Computed values

Compound  Symmetry  Method  Result
(11-21) BiRhDy surface  No. 189  RPBE  adsorption energy of H by RPBE -0.50 eV; adsorption energy of CH3 by RPBE 0.59 eV; adsorption energy of H less that of CH3 by RPBE -1.09 eV
InNi4Tm  No. 216  r2SCAN  formation energy -0.4 eV per atom